{"compound": "Mg7ZnO8", "space_group": "P2/m", "system": "+3.6% shear strain between [100] and [010]", "method": "mBJ", "calculated energy gap [eV]": 5.70}